First-principles data

When TlWOBr4 (space group C2/m) (biaxially strained by +1.6% in the (100) plane, cell otherwise fixed) is calculated with HSE, the calculated band gap is 0.00 eV.

We ran BEEF-vdW on wurtzite MgSe (space group P63mc) (-0.75% biaxial strain in the (11-20) plane) and found that its energy relative to the unstrained cell is 0.680 meV/atom and its mean in-plane stress, positive in tension is -0.511 GPa.

When RuNb2 (space group P-3m1) (external pressure of 6 GPa) is calculated with HISS, the volume is 15.7 Å³/atom.

We ran PET-OMAD-S (machine-learned potential) on GaAg2BSe4 (space group I-4) and found that its bulk modulus is 67 GPa.